Simulation summary

Mn2VPO7 [Cm]
functional: DFT-r2SCAN
remark: doubtful: it includes the strain energy of another functional's geometry
energy of mixing from Mn2V2O7 and Mn2P2O7 in the C2/m structure: -16.47 meV/atom